First-principles data

PBEsol ΔSCF on r2SCAN geometries predicts that Si on Ga's site next to a vacancy of P in zinc-blende GaP (space group F-43m) (charge 0, atom: P with 1 Si at 2.32 Å and 3 Ga at 2.36 to 2.38 Å, 2.3 Å from the defect) (remark: such values missed their lab check, which had only other elements; one k-point can split like atoms by about 0.3 eV) has a P 2p core-level shift relative to the perfect crystal of 0.06 eV.

PBEsol ΔSCF on r2SCAN geometries gives the Sn–Be complex (SnIn–BeIn) in ZB InP (charge 0, atom: P with 1 Be at 2.30 Å, 1 Sn at 2.54 Å and 2 In at 2.60 Å, 2.3 Å from the defect) (remark: such values missed their lab check, which had only other elements; one k-point can split like atoms by about 0.3 eV) a P 2p core-level shift relative to the perfect crystal of 0.24 eV.

r2SCAN ΔSCF predicts that the vacancy–P complex (VO–PSi) in tetragonal HfSiO₄ (space group #141) (charge -3, atom: P with 1 O at 1.71 Å and 2 Hf at 2.42 to 2.56 Å, part of the defect) (remark: such values missed their lab check, which had only other elements) has a P 2p core-level binding energy shift relative to substitutional P on the Si site in charge state +1 of -7.80 eV, an initial-state P 2p binding-energy shift with respect to the P_Si defect with charge +1 of -6.43 eV and a final-state screening term in ΔE_B(P 2p) relative to P_Si(q = +1) of -1.37 eV.